Relaxed structures from a DFT study of these cases:
- a 2-atom In cluster on bare Si(100), with buckled dimers (p(2×2))
- a single In adatom on bare Si(100), with buckled dimers (p(2×2))
- a 3-atom In cluster on bare Si(100), with buckled dimers (p(2×2))
- a 4-atom In cluster on bare Si(100), with buckled dimers (p(2×2))
- a 5-atom In cluster on bare Si(100), with buckled dimers (p(2×2))
- a 6-atom In cluster on bare Si(100), with buckled dimers (p(2×2))

They can include metastable forms and reference structures, such as a clean host or a free molecule. Learned potentials proposed many of the starting structures, and made any amorphous part.

A slab (H16In4Si56), relaxed in PBEsol with the first 32 atoms held:
76
Lattice="10.8715 0 0 0 10.8715 0 0 0 27.7" pbc="T T F"
H 0.814 0.798 2.007
H 6.227 0.815 2
H 1.92 1.904 2.007
H 7.338 1.927 2
H 3.515 3.532 2.007
H 8.969 3.509 2
H 4.622 4.638 2.007
H 10.08 4.621 2
H 6.25 6.233 2.007
H 0.791 6.251 2
H 7.356 7.34 2.007
H 1.903 7.362 2
H 3.533 8.945 2
H 8.951 8.968 2.007
H 4.644 10.056 2
H 10.057 10.074 2.007
Si 0 0 2.928
Si 5.436 0 2.928
Si 2.718 2.718 2.928
Si 8.154 2.718 2.928
Si 0 5.436 2.928
Si 5.436 5.436 2.928
Si 2.718 8.154 2.928
Si 8.154 8.154 2.928
Si 4.077 1.359 4.287
Si 9.513 1.359 4.287
Si 1.359 4.077 4.287
Si 6.795 4.077 4.287
Si 4.077 6.795 4.287
Si 9.513 6.795 4.287
Si 1.359 9.513 4.287
Si 6.795 9.513 4.287
Si 8.124 0.016 5.649
Si 5.47 2.676 5.645
Si 10.837 2.762 5.64
Si 2.696 5.438 5.641
Si 8.189 5.416 5.631
Si 0.016 8.128 5.646
Si 5.42 8.191 5.634
Si 2.726 10.869 5.634
Si 1.35 1.388 6.914
Si 4.054 4.024 6.912
Si 6.827 6.818 6.891
Si 9.49 9.497 6.935
Si 4.092 9.552 7.045
Si 6.808 1.352 7.105
Si 9.505 4.091 7.089
Si 1.336 6.761 7.063
Si 5.467 5.404 8.119
Si 10.804 0.063 8.205
Si 2.712 2.693 8.287
Si 8.178 8.119 8.305
Si 2.713 8.172 8.357
Si 5.421 0.018 8.505
Si 8.171 2.72 8.494
Si 0.004 5.407 8.515
Si 4.211 6.773 9.497
Si 1.286 9.612 9.55
Si 6.713 4.188 9.657
Si 3.984 1.41 9.804
Si 9.727 1.472 9.81
Si 1.353 3.899 9.759
Si 9.488 6.852 9.82
Si 6.83 9.432 9.76
Si 8.907 10.274 10.442
Si 3.253 4.951 10.66
Si 2.098 0.524 10.927
Si 4.915 3.284 10.914
Si 5.927 7.577 10.916
Si 7.633 5.911 10.964
Si 10.517 8.64 10.993
Si 0.495 2.313 11.331
In 1.92 9.188 12.404
In 3.797 6.969 12.49
In 6.101 4.921 12.965
In 3.286 3.73 13.331

A slab (H16In4Si56), relaxed in rev-vdW-DF2 with the first 32 atoms held:
76
Lattice="10.8715 0 0 0 10.8715 0 0 0 27.7" pbc="T T F"
H 0.814 0.798 2.007
H 6.227 0.815 2
H 1.92 1.904 2.007
H 7.338 1.927 2
H 3.515 3.532 2.007
H 8.969 3.509 2
H 4.622 4.638 2.007
H 10.08 4.621 2
H 6.25 6.233 2.007
H 0.791 6.251 2
H 7.356 7.34 2.007
H 1.903 7.362 2
H 3.533 8.945 2
H 8.951 8.968 2.007
H 4.644 10.056 2
H 10.057 10.074 2.007
Si 0 0 2.928
Si 5.436 0 2.928
Si 2.718 2.718 2.928
Si 8.154 2.718 2.928
Si 0 5.436 2.928
Si 5.436 5.436 2.928
Si 2.718 8.154 2.928
Si 8.154 8.154 2.928
Si 4.077 1.359 4.287
Si 9.513 1.359 4.287
Si 1.359 4.077 4.287
Si 6.795 4.077 4.287
Si 4.077 6.795 4.287
Si 9.513 6.795 4.287
Si 1.359 9.513 4.287
Si 6.795 9.513 4.287
Si 8.188 5.418 5.648
Si 5.42 8.19 5.649
Si 8.125 0.015 5.661
Si 5.467 2.678 5.657
Si 10.84 2.759 5.654
Si 2.696 5.439 5.654
Si 0.017 8.128 5.66
Si 2.728 10.865 5.65
Si 1.357 1.39 6.938
Si 4.058 4.03 6.936
Si 6.822 6.817 6.922
Si 9.495 9.5 6.957
Si 6.804 1.35 7.124
Si 9.509 4.091 7.114
Si 1.343 6.766 7.091
Si 4.087 9.541 7.078
Si 10.819 0.056 8.237
Si 5.462 5.408 8.165
Si 2.714 2.7 8.322
Si 8.182 8.124 8.336
Si 2.716 8.164 8.422
Si 5.419 0.014 8.542
Si 8.163 2.719 8.523
Si 0.015 5.409 8.551
Si 4.203 6.745 9.585
Si 1.282 9.612 9.621
Si 6.71 4.183 9.709
Si 9.707 1.451 9.841
Si 1.365 3.907 9.818
Si 6.821 9.425 9.818
Si 3.989 1.415 9.851
Si 9.492 6.85 9.86
Si 8.876 10.274 10.56
Si 3.253 4.942 10.796
Si 2.098 0.534 10.987
Si 4.94 3.261 11.011
Si 7.652 5.897 11.025
Si 5.925 7.571 10.996
Si 10.512 8.633 11.07
Si 0.453 2.327 11.384
In 1.929 9.222 12.562
In 3.828 6.962 12.673
In 6.214 4.867 13.122
In 3.336 3.633 13.519

A slab (H16In4Si56), relaxed in PBEsol with the first 32 atoms held:
76
Lattice="10.8715 0 0 0 10.8715 0 0 0 27.7" pbc="T T F"
H 0.814 0.798 2.007
H 6.227 0.815 2
H 1.92 1.904 2.007
H 7.338 1.927 2
H 3.515 3.532 2.007
H 8.969 3.509 2
H 4.622 4.638 2.007
H 10.08 4.621 2
H 6.25 6.233 2.007
H 0.791 6.251 2
H 7.356 7.34 2.007
H 1.903 7.362 2
H 3.533 8.945 2
H 8.951 8.968 2.007
H 4.644 10.056 2
H 10.057 10.074 2.007
Si 0 0 2.928
Si 5.436 0 2.928
Si 2.718 2.718 2.928
Si 8.154 2.718 2.928
Si 0 5.436 2.928
Si 5.436 5.436 2.928
Si 2.718 8.154 2.928
Si 8.154 8.154 2.928
Si 4.077 1.359 4.287
Si 9.513 1.359 4.287
Si 1.359 4.077 4.287
Si 6.795 4.077 4.287
Si 4.077 6.795 4.287
Si 9.513 6.795 4.287
Si 1.359 9.513 4.287
Si 6.795 9.513 4.287
Si 8.124 0.02 5.64
Si 5.477 2.674 5.641
Si 10.832 2.764 5.639
Si 2.711 5.435 5.641
Si 8.168 5.419 5.638
Si 0.036 8.124 5.638
Si 5.411 8.193 5.643
Si 2.732 10.857 5.639
Si 1.343 1.38 6.896
Si 4.091 4.041 6.919
Si 6.796 6.806 6.914
Si 9.514 9.508 6.893
Si 6.795 1.342 7.102
Si 9.489 4.093 7.089
Si 1.379 6.778 7.063
Si 4.08 9.537 7.078
Si 10.834 0.038 8.191
Si 2.743 2.667 8.244
Si 5.433 5.436 8.23
Si 8.166 8.16 8.235
Si 2.735 8.143 8.438
Si 5.423 0.003 8.522
Si 8.141 2.726 8.49
Si -0.001 5.452 8.467
Si 1.278 9.603 9.586
Si 9.571 1.297 9.727
Si 1.4 3.978 9.687
Si 4.229 6.819 9.747
Si 6.821 9.362 9.712
Si 4.034 1.47 9.808
Si 6.635 4.066 9.753
Si 9.513 6.915 9.774
Si 3.471 4.725 10.436
Si 7.411 6.156 10.446
Si 2.211 0.423 10.934
Si 0.531 2.2 10.947
Si 8.606 10.344 10.881
Si 10.443 8.739 10.969
Si 4.998 3.143 11.212
Si 5.879 7.747 11.186
In 0.775 10.183 12.921
In 8.555 0.199 13.384
In 10.76 2.33 13.497
In 10.343 0.465 15.67

A slab (H16In4Si56), relaxed in rev-vdW-DF2 with the first 32 atoms held:
76
Lattice="10.8715 0 0 0 10.8715 0 0 0 27.7" pbc="T T F"
H 0.814 0.798 2.007
H 6.227 0.815 2
H 1.92 1.904 2.007
H 7.338 1.927 2
H 3.515 3.532 2.007
H 8.969 3.509 2
H 4.622 4.638 2.007
H 10.08 4.621 2
H 6.25 6.233 2.007
H 0.791 6.251 2
H 7.356 7.34 2.007
H 1.903 7.362 2
H 3.533 8.945 2
H 8.951 8.968 2.007
H 4.644 10.056 2
H 10.057 10.074 2.007
Si 0 0 2.928
Si 5.436 0 2.928
Si 2.718 2.718 2.928
Si 8.154 2.718 2.928
Si 0 5.436 2.928
Si 5.436 5.436 2.928
Si 2.718 8.154 2.928
Si 8.154 8.154 2.928
Si 4.077 1.359 4.287
Si 9.513 1.359 4.287
Si 1.359 4.077 4.287
Si 6.795 4.077 4.287
Si 4.077 6.795 4.287
Si 9.513 6.795 4.287
Si 1.359 9.513 4.287
Si 6.795 9.513 4.287
Si 8.126 0.018 5.655
Si 5.473 2.679 5.654
Si 10.835 2.76 5.653
Si 2.71 5.437 5.655
Si 8.166 5.42 5.651
Si 0.035 8.126 5.651
Si 5.412 8.19 5.656
Si 2.732 10.857 5.653
Si 1.345 1.379 6.924
Si 4.091 4.046 6.944
Si 6.793 6.803 6.94
Si 9.514 9.505 6.923
Si 6.793 1.345 7.123
Si 9.491 4.093 7.11
Si 1.378 6.782 7.089
Si 4.079 9.533 7.103
Si 10.839 0.033 8.231
Si 2.747 2.669 8.278
Si 5.431 5.438 8.273
Si 8.16 8.159 8.271
Si 8.139 2.731 8.523
Si 0 5.451 8.504
Si 2.731 8.146 8.483
Si 5.424 0.002 8.555
Si 1.407 3.982 9.737
Si 1.276 9.603 9.653
Si 9.57 1.301 9.764
Si 6.641 4.073 9.811
Si 4.22 6.816 9.808
Si 9.506 6.909 9.823
Si 6.827 9.37 9.762
Si 4.032 1.465 9.856
Si 3.459 4.735 10.556
Si 7.42 6.148 10.565
Si 8.601 10.363 10.945
Si 2.214 0.424 11.008
Si 0.515 2.214 11.006
Si 10.441 8.727 11.042
Si 5.014 3.122 11.292
Si 5.865 7.77 11.264
In 0.774 10.184 13.049
In 8.45 0.267 13.464
In 10.716 2.433 13.58
In 10.262 0.547 15.826

A slab (H16In5Si56, net moment 1 μB), relaxed in r2SCAN+rVV10 with the first 32 atoms held:
77
Lattice="10.8715 0 0 0 10.8715 0 0 0 27.7" pbc="T T F"
H 0.814 0.798 2.007
H 6.227 0.815 2
H 1.92 1.904 2.007
H 7.338 1.927 2
H 3.515 3.532 2.007
H 8.969 3.509 2
H 4.622 4.638 2.007
H 10.08 4.621 2
H 6.25 6.233 2.007
H 0.791 6.251 2
H 7.356 7.34 2.007
H 1.903 7.362 2
H 3.533 8.945 2
H 8.951 8.968 2.007
H 4.644 10.056 2
H 10.057 10.074 2.007
Si 0 0 2.928
Si 5.436 0 2.928
Si 2.718 2.718 2.928
Si 8.154 2.718 2.928
Si 0 5.436 2.928
Si 5.436 5.436 2.928
Si 2.718 8.154 2.928
Si 8.154 8.154 2.928
Si 4.077 1.359 4.287
Si 9.513 1.359 4.287
Si 1.359 4.077 4.287
Si 6.795 4.077 4.287
Si 4.077 6.795 4.287
Si 9.513 6.795 4.287
Si 1.359 9.513 4.287
Si 6.795 9.513 4.287
Si 8.141 0.036 5.64
Si 5.472 2.706 5.642
Si 10.838 2.728 5.648
Si 8.166 5.401 5.645
Si 2.711 5.468 5.642
Si 0.04 8.137 5.64
Si 5.396 8.17 5.644
Si 2.724 10.843 5.648
Si 1.319 1.322 6.94
Si 4.116 4.113 6.922
Si 6.754 6.758 6.915
Si 9.549 9.545 6.905
Si 6.817 1.385 7.081
Si 9.491 4.05 7.085
Si 1.388 6.814 7.081
Si 4.047 9.495 7.085
Si 2.722 2.722 8.138
Si 8.154 8.154 8.102
Si 5.439 5.439 8.345
Si 10.856 10.856 8.344
Si 5.436 0.002 8.401
Si 0.002 5.436 8.401
Si 8.152 2.716 8.559
Si 2.716 8.152 8.559
Si 4.016 1.466 9.6
Si 1.466 4.017 9.6
Si 9.425 6.893 9.56
Si 6.893 9.425 9.56
Si 9.55 1.26 9.854
Si 6.741 4.157 9.853
Si 4.157 6.741 9.853
Si 1.26 9.551 9.854
Si 2.245 0.56 10.913
Si 0.56 2.245 10.912
Si 4.888 3.2 10.983
Si 3.199 4.888 10.984
Si 7.724 6.01 10.984
Si 6.01 7.723 10.983
Si 10.291 8.576 11.017
Si 8.576 10.291 11.017
In 6.353 9.913 12.45
In 9.913 6.352 12.45
In 4.4 1.15 12.599
In 1.15 4.398 12.6
In 1.455 1.455 13.643

A slab (H16In5Si56, net moment 1 μB), relaxed in r2SCAN+rVV10 with the first 32 atoms held:
77
Lattice="10.8715 0 0 0 10.8715 0 0 0 27.7" pbc="T T F"
H 0.814 0.798 2.007
H 6.227 0.815 2
H 1.92 1.904 2.007
H 7.338 1.927 2
H 3.515 3.532 2.007
H 8.969 3.509 2
H 4.622 4.638 2.007
H 10.08 4.621 2
H 6.25 6.233 2.007
H 0.791 6.251 2
H 7.356 7.34 2.007
H 1.903 7.362 2
H 3.533 8.945 2
H 8.951 8.968 2.007
H 4.644 10.056 2
H 10.057 10.074 2.007
Si 0 0 2.928
Si 5.436 0 2.928
Si 2.718 2.718 2.928
Si 8.154 2.718 2.928
Si 0 5.436 2.928
Si 5.436 5.436 2.928
Si 2.718 8.154 2.928
Si 8.154 8.154 2.928
Si 4.077 1.359 4.287
Si 9.513 1.359 4.287
Si 1.359 4.077 4.287
Si 6.795 4.077 4.287
Si 4.077 6.795 4.287
Si 9.513 6.795 4.287
Si 1.359 9.513 4.287
Si 6.795 9.513 4.287
Si 8.146 0.032 5.649
Si 5.479 2.706 5.64
Si 10.829 2.731 5.64
Si 8.162 5.404 5.649
Si 2.71 5.475 5.641
Si 0.036 8.142 5.648
Si 5.4 8.166 5.648
Si 2.726 10.833 5.641
Si 1.311 1.314 6.907
Si 4.125 4.122 6.907
Si 6.754 6.758 6.933
Si 9.553 9.55 6.933
Si 6.821 1.385 7.085
Si 9.487 4.052 7.085
Si 1.388 6.817 7.085
Si 4.048 9.49 7.085
Si 2.718 2.718 8.061
Si 8.154 8.154 8.132
Si 0.002 0.002 8.361
Si 5.422 0.014 8.397
Si 0.014 5.422 8.397
Si 5.434 5.435 8.361
Si 8.154 2.718 8.568
Si 2.718 8.154 8.568
Si 3.967 1.469 9.55
Si 1.469 3.967 9.55
Si 9.44 6.867 9.568
Si 6.867 9.44 9.568
Si 9.586 1.302 9.871
Si 6.722 4.135 9.871
Si 4.135 6.722 9.871
Si 1.302 9.586 9.871
Si 2.303 0.578 10.98
Si 0.578 2.303 10.979
Si 4.858 3.134 10.979
Si 3.133 4.859 10.979
Si 7.709 6.003 10.973
Si 6.004 7.709 10.973
Si 10.304 8.599 10.973
Si 8.598 10.305 10.973
In 9.812 6.496 12.501
In 6.496 9.812 12.501
In 4.515 0.921 12.56
In 0.92 4.514 12.559
In 2.72 2.721 13.817

A slab (H16In5Si56, net moment 1 μB), relaxed in PBEsol with the first 32 atoms held:
77
Lattice="10.8715 0 0 0 10.8715 0 0 0 27.7" pbc="T T F"
H 0.814 0.798 2.007
H 6.227 0.815 2
H 1.92 1.904 2.007
H 7.338 1.927 2
H 3.515 3.532 2.007
H 8.969 3.509 2
H 4.622 4.638 2.007
H 10.08 4.621 2
H 6.25 6.233 2.007
H 0.791 6.251 2
H 7.356 7.34 2.007
H 1.903 7.362 2
H 3.533 8.945 2
H 8.951 8.968 2.007
H 4.644 10.056 2
H 10.057 10.074 2.007
Si 0 0 2.928
Si 5.436 0 2.928
Si 2.718 2.718 2.928
Si 8.154 2.718 2.928
Si 0 5.436 2.928
Si 5.436 5.436 2.928
Si 2.718 8.154 2.928
Si 8.154 8.154 2.928
Si 4.077 1.359 4.287
Si 9.513 1.359 4.287
Si 1.359 4.077 4.287
Si 6.795 4.077 4.287
Si 4.077 6.795 4.287
Si 9.513 6.795 4.287
Si 1.359 9.513 4.287
Si 6.795 9.513 4.287
Si 8.14 0.037 5.636
Si 5.471 2.707 5.639
Si 10.84 2.726 5.646
Si 8.167 5.399 5.641
Si 2.71 5.468 5.638
Si 0.04 8.137 5.637
Si 5.397 8.169 5.641
Si 2.724 10.843 5.645
Si 1.317 1.318 6.939
Si 4.117 4.116 6.918
Si 6.751 6.752 6.909
Si 9.552 9.55 6.899
Si 6.819 1.388 7.071
Si 9.489 4.046 7.075
Si 1.391 6.816 7.071
Si 4.043 9.491 7.075
Si 2.723 2.723 8.132
Si 8.154 8.153 8.085
Si 5.438 5.438 8.344
Si 10.857 10.856 8.346
Si 5.436 0.001 8.377
Si 0.002 5.436 8.379
Si 8.152 2.715 8.548
Si 2.716 8.152 8.547
Si 9.431 6.89 9.537
Si 6.888 9.43 9.537
Si 4.026 1.458 9.583
Si 1.456 4.022 9.585
Si 9.543 1.258 9.843
Si 6.745 4.157 9.841
Si 4.156 6.745 9.84
Si 1.258 9.541 9.843
Si 2.241 0.562 10.877
Si 0.558 2.243 10.887
Si 4.885 3.2 10.957
Si 3.2 4.884 10.955
Si 7.724 6.016 10.957
Si 6.016 7.724 10.956
Si 10.283 8.574 10.996
Si 8.573 10.283 10.996
In 9.913 6.342 12.421
In 6.35 9.92 12.42
In 4.379 1.15 12.575
In 1.161 4.389 12.582
In 1.436 1.442 13.6

A slab (H16In5Si56), relaxed in rev-vdW-DF2 with the first 32 atoms held:
77
Lattice="10.8715 0 0 0 10.8715 0 0 0 27.7" pbc="T T F"
H 0.814 0.798 2.007
H 6.227 0.815 2
H 1.92 1.904 2.007
H 7.338 1.927 2
H 3.515 3.532 2.007
H 8.969 3.509 2
H 4.622 4.638 2.007
H 10.08 4.621 2
H 6.25 6.233 2.007
H 0.791 6.251 2
H 7.356 7.34 2.007
H 1.903 7.362 2
H 3.533 8.945 2
H 8.951 8.968 2.007
H 4.644 10.056 2
H 10.057 10.074 2.007
Si 0 0 2.928
Si 5.436 0 2.928
Si 2.718 2.718 2.928
Si 8.154 2.718 2.928
Si 0 5.436 2.928
Si 5.436 5.436 2.928
Si 2.718 8.154 2.928
Si 8.154 8.154 2.928
Si 4.077 1.359 4.287
Si 9.513 1.359 4.287
Si 1.359 4.077 4.287
Si 6.795 4.077 4.287
Si 4.077 6.795 4.287
Si 9.513 6.795 4.287
Si 1.359 9.513 4.287
Si 6.795 9.513 4.287
Si 0.039 8.138 5.65
Si 8.142 0.035 5.65
Si 5.466 2.708 5.653
Si 10.843 2.727 5.661
Si 8.164 5.403 5.654
Si 2.713 5.462 5.653
Si 5.398 8.168 5.654
Si 2.722 10.847 5.661
Si 6.76 6.764 6.938
Si 9.541 9.537 6.927
Si 1.318 1.321 6.974
Si 4.117 4.113 6.955
Si 6.815 1.385 7.088
Si 9.49 4.051 7.095
Si 1.388 6.811 7.088
Si 4.047 9.494 7.095
Si 8.154 8.154 8.146
Si 2.724 2.724 8.197
Si 5.442 5.442 8.377
Si 10.864 5.446 8.414
Si 5.446 10.864 8.414
Si 10.852 10.852 8.376
Si 8.147 2.717 8.568
Si 2.717 8.147 8.568
Si 4.043 1.442 9.646
Si 1.442 4.043 9.646
Si 9.43 6.89 9.608
Si 6.89 9.43 9.608
Si 9.527 1.258 9.876
Si 6.753 4.158 9.883
Si 4.159 6.754 9.882
Si 1.257 9.526 9.876
Si 2.244 0.54 10.92
Si 0.54 2.245 10.921
Si 4.897 3.2 11.012
Si 3.201 4.897 11.009
Si 7.733 6.005 11.044
Si 6.005 7.734 11.048
Si 10.298 8.565 11.089
Si 8.567 10.297 11.084
In 9.959 6.302 12.541
In 6.302 9.959 12.541
In 4.288 1.222 12.751
In 1.221 4.288 12.751
In 1.075 1.076 13.621

A slab (H16In5Si56), relaxed in PBEsol with the first 32 atoms held:
77
Lattice="10.8715 0 0 0 10.8715 0 0 0 27.7" pbc="T T F"
H 0.814 0.798 2.007
H 6.227 0.815 2
H 1.92 1.904 2.007
H 7.338 1.927 2
H 3.515 3.532 2.007
H 8.969 3.509 2
H 4.622 4.638 2.007
H 10.08 4.621 2
H 6.25 6.233 2.007
H 0.791 6.251 2
H 7.356 7.34 2.007
H 1.903 7.362 2
H 3.533 8.945 2
H 8.951 8.968 2.007
H 4.644 10.056 2
H 10.057 10.074 2.007
Si 0 0 2.928
Si 5.436 0 2.928
Si 2.718 2.718 2.928
Si 8.154 2.718 2.928
Si 0 5.436 2.928
Si 5.436 5.436 2.928
Si 2.718 8.154 2.928
Si 8.154 8.154 2.928
Si 4.077 1.359 4.287
Si 9.513 1.359 4.287
Si 1.359 4.077 4.287
Si 6.795 4.077 4.287
Si 4.077 6.795 4.287
Si 9.513 6.795 4.287
Si 1.359 9.513 4.287
Si 6.795 9.513 4.287
Si 8.15 0.025 5.646
Si 5.48 2.7 5.635
Si 10.827 2.737 5.635
Si 8.158 5.412 5.646
Si 2.704 5.476 5.636
Si 0.029 8.145 5.645
Si 5.407 8.162 5.645
Si 2.732 10.832 5.636
Si 1.311 1.316 6.894
Si 4.125 4.12 6.894
Si 6.757 6.761 6.942
Si 9.551 9.546 6.942
Si 6.825 1.378 7.072
Si 9.482 4.058 7.072
Si 1.382 6.823 7.072
Si 4.054 9.485 7.072
Si 2.718 2.718 8.048
Si 8.154 8.154 8.163
Si 0.005 0.005 8.342
Si 5.431 5.432 8.342
Si 5.429 0.006 8.381
Si 0.007 5.43 8.381
Si 8.154 2.718 8.541
Si 2.718 8.154 8.543
Si 3.97 1.462 9.527
Si 1.466 3.975 9.527
Si 9.449 6.853 9.593
Si 6.859 9.455 9.593
Si 9.59 1.306 9.833
Si 6.717 4.13 9.833
Si 4.129 6.716 9.834
Si 1.307 9.592 9.834
Si 0.582 2.296 10.943
Si 4.854 3.14 10.944
Si 7.681 5.991 10.92
Si 6.001 7.673 10.906
Si 10.307 8.635 10.907
Si 8.627 10.317 10.92
Si 2.295 0.581 10.95
Si 3.141 4.856 10.95
In 4.702 0.738 12.314
In 0.734 4.699 12.313
In 9.577 6.741 12.666
In 6.73 9.567 12.666
In 2.717 2.718 13.276

A slab (H16In5Si56, net moment 0.9 μB), relaxed in rev-vdW-DF2 with the first 32 atoms held:
77
Lattice="10.8715 0 0 0 10.8715 0 0 0 27.7" pbc="T T F"
H 0.814 0.798 2.007
H 6.227 0.815 2
H 1.92 1.904 2.007
H 7.338 1.927 2
H 3.515 3.532 2.007
H 8.969 3.509 2
H 4.622 4.638 2.007
H 10.08 4.621 2
H 6.25 6.233 2.007
H 0.791 6.251 2
H 7.356 7.34 2.007
H 1.903 7.362 2
H 3.533 8.945 2
H 8.951 8.968 2.007
H 4.644 10.056 2
H 10.057 10.074 2.007
Si 0 0 2.928
Si 5.436 0 2.928
Si 2.718 2.718 2.928
Si 8.154 2.718 2.928
Si 0 5.436 2.928
Si 5.436 5.436 2.928
Si 2.718 8.154 2.928
Si 8.154 8.154 2.928
Si 4.077 1.359 4.287
Si 9.513 1.359 4.287
Si 1.359 4.077 4.287
Si 6.795 4.077 4.287
Si 4.077 6.795 4.287
Si 9.513 6.795 4.287
Si 1.359 9.513 4.287
Si 6.795 9.513 4.287
Si 5.478 2.705 5.65
Si 10.829 2.731 5.65
Si 8.146 0.031 5.659
Si 8.161 5.405 5.659
Si 2.709 5.475 5.65
Si 0.035 8.143 5.658
Si 5.402 8.165 5.658
Si 2.727 10.833 5.65
Si 1.312 1.315 6.926
Si 4.124 4.121 6.925
Si 6.754 6.757 6.955
Si 9.554 9.551 6.955
Si 6.819 1.381 7.101
Si 9.489 4.055 7.101
Si 1.384 6.816 7.101
Si 4.052 9.492 7.101
Si 2.718 2.718 8.094
Si 8.154 8.154 8.166
Si 0.004 0.004 8.388
Si 5.423 0.014 8.429
Si 0.014 5.423 8.429
Si 5.432 5.433 8.387
Si 8.154 2.718 8.583
Si 2.718 8.154 8.583
Si 3.967 1.468 9.593
Si 1.469 3.968 9.593
Si 9.441 6.866 9.615
Si 6.867 9.442 9.615
Si 9.586 1.31 9.897
Si 6.721 4.126 9.897
Si 4.124 6.72 9.897
Si 1.312 9.588 9.897
Si 2.304 0.574 11.031
Si 0.576 2.302 11.025
Si 4.86 3.135 11.025
Si 3.132 4.862 11.031
Si 7.702 5.995 11.006
Si 5.996 7.701 11.001
Si 10.312 8.607 11.001
Si 8.605 10.313 11.006
In 4.544 0.895 12.633
In 0.892 4.541 12.633
In 9.761 6.548 12.628
In 6.547 9.76 12.628
In 2.719 2.72 13.906

A slab (H16In6Si56), relaxed in r2SCAN+rVV10 with the first 32 atoms held:
78
Lattice="10.8715 0 0 0 10.8715 0 0 0 27.7" pbc="T T F"
H 0.814 0.798 2.007
H 6.227 0.815 2
H 1.92 1.904 2.007
H 7.338 1.927 2
H 3.515 3.532 2.007
H 8.969 3.509 2
H 4.622 4.638 2.007
H 10.08 4.621 2
H 6.25 6.233 2.007
H 0.791 6.251 2
H 7.356 7.34 2.007
H 1.903 7.362 2
H 3.533 8.945 2
H 8.951 8.968 2.007
H 4.644 10.056 2
H 10.057 10.074 2.007
Si 0 0 2.928
Si 5.436 0 2.928
Si 2.718 2.718 2.928
Si 8.154 2.718 2.928
Si 0 5.436 2.928
Si 5.436 5.436 2.928
Si 2.718 8.154 2.928
Si 8.154 8.154 2.928
Si 4.077 1.359 4.287
Si 9.513 1.359 4.287
Si 1.359 4.077 4.287
Si 6.795 4.077 4.287
Si 4.077 6.795 4.287
Si 9.513 6.795 4.287
Si 1.359 9.513 4.287
Si 6.795 9.513 4.287
Si 8.138 0.037 5.641
Si 5.466 2.709 5.646
Si 10.841 2.727 5.647
Si 8.17 5.399 5.641
Si 2.713 5.463 5.647
Si 0.041 8.134 5.64
Si 5.395 8.174 5.64
Si 2.723 10.845 5.647
Si 1.325 1.329 6.941
Si 4.111 4.108 6.941
Si 6.758 6.761 6.898
Si 9.55 9.547 6.898
Si 6.812 1.387 7.083
Si 9.496 4.05 7.083
Si 1.39 6.809 7.083
Si 4.047 9.499 7.083
Si 8.154 8.154 8.088
Si 2.718 2.718 8.174
Si 5.453 5.453 8.334
Si 10.855 10.855 8.334
Si 5.434 0.003 8.41
Si 0.003 5.434 8.41
Si 8.154 2.718 8.555
Si 2.718 8.154 8.555
Si 3.999 1.437 9.642
Si 1.437 3.999 9.642
Si 9.415 6.893 9.553
Si 6.893 9.415 9.553
Si 9.544 1.251 9.844
Si 6.763 4.185 9.844
Si 4.185 6.763 9.844
Si 1.251 9.545 9.844
Si 2.214 0.537 10.943
Si 0.537 2.214 10.943
Si 4.899 3.223 10.943
Si 3.222 4.899 10.943
Si 7.739 6.02 11.01
Si 6.02 7.739 11.01
Si 10.288 8.569 11.01
Si 8.569 10.288 11.011
In 9.98 6.328 12.429
In 6.328 9.98 12.429
In 4.289 1.147 12.663
In 1.147 4.29 12.664
In 1.295 1.296 13.672
In 4.141 4.141 13.672

A slab (H16In6Si56), relaxed in r2SCAN+rVV10 with the first 32 atoms held:
78
Lattice="10.8715 0 0 0 10.8715 0 0 0 27.7" pbc="T T F"
H 0.814 0.798 2.007
H 6.227 0.815 2
H 1.92 1.904 2.007
H 7.338 1.927 2
H 3.515 3.532 2.007
H 8.969 3.509 2
H 4.622 4.638 2.007
H 10.08 4.621 2
H 6.25 6.233 2.007
H 0.791 6.251 2
H 7.356 7.34 2.007
H 1.903 7.362 2
H 3.533 8.945 2
H 8.951 8.968 2.007
H 4.644 10.056 2
H 10.057 10.074 2.007
Si 0 0 2.928
Si 5.436 0 2.928
Si 2.718 2.718 2.928
Si 8.154 2.718 2.928
Si 0 5.436 2.928
Si 5.436 5.436 2.928
Si 2.718 8.154 2.928
Si 8.154 8.154 2.928
Si 4.077 1.359 4.287
Si 9.513 1.359 4.287
Si 1.359 4.077 4.287
Si 6.795 4.077 4.287
Si 4.077 6.795 4.287
Si 9.513 6.795 4.287
Si 1.359 9.513 4.287
Si 6.795 9.513 4.287
Si 8.132 0.02 5.644
Si 5.458 2.692 5.648
Si 10.868 2.722 5.64
Si 8.16 5.43 5.637
Si 2.699 5.458 5.644
Si 0.026 8.132 5.649
Si 5.391 8.199 5.641
Si 2.754 10.836 5.644
Si 1.383 1.335 6.927
Si 4.081 4.083 6.928
Si 6.769 6.821 6.907
Si 9.507 9.509 6.928
Si 9.516 4.074 7.026
Si 6.777 1.334 7.085
Si 1.385 6.813 7.085
Si 4.071 9.518 7.121
Si 2.772 2.666 8.239
Si 5.375 5.518 8.234
Si 8.072 8.215 8.234
Si 0.053 10.818 8.24
Si 8.154 2.731 8.412
Si 10.859 5.436 8.412
Si 2.737 8.14 8.54
Si 5.45 10.852 8.54
Si 9.56 1.254 9.625
Si 1.465 4.03 9.624
Si 6.719 4.197 9.595
Si 9.393 6.87 9.596
Si 4.043 1.441 9.792
Si 4.242 6.812 9.836
Si 6.778 9.348 9.836
Si 1.277 9.547 9.792
Si 0.547 2.172 10.846
Si 3.244 4.952 10.908
Si 8.638 10.346 10.908
Si 2.247 0.471 10.974
Si 4.966 3.277 10.977
Si 7.587 6.003 10.975
Si 10.313 8.624 10.978
Si 5.853 7.737 11.344
In 7.24 3.516 12.339
In 10.075 6.35 12.339
In 9.182 1.351 12.645
In 1.368 4.407 12.646
In 1.694 1.024 13.5
In 10.658 2.932 14.683
